DFT results

Formula & System & Functional & Remark & Transition-state energy (relative to the separated reactants) [eV] & Activation barrier (from the adsorbed state) [eV] & Reaction energy (from the separated reactants to the adsorbed products) [eV] & Reaction energy (from the separated reactants to the separated products) [eV] \\
\hline
amorphous SiO2 with 4.1×10¹⁴ OH/cm² & reaction O-H* + TiCl4 → O-TiCl3* + HCl at a full inhibitor layer of acetic acid (bound by AcOH + OH* → C2H3O2* + H2O; 3.4 per nm²), 1.45 nm² cell & rev-vdW-DF2//r2SCAN+rVV10 & not checked against measurements; one patch of a glass that a learned potential made; the slab has a lower form & 0.77 & 1.43 & 0.17 & 0.32 \\